Calculations on Fe6Pd12N in #166 with r2SCAN meta-GGA yield a plasma energy ħω_p of 3.46 eV, a r.m.s. Fermi speed of 3.54 ×10⁵ m/s, a ρ0λ product of 18.8 ×10⁻¹⁶ Ω m², a ħω_p,min of 2.97 eV, a plasma frequency along the direction where it is highest of 3.68 eV and a product of resistivity and electron mean free path along the most favourable axis of 16.5 ×10⁻¹⁶ Ω m².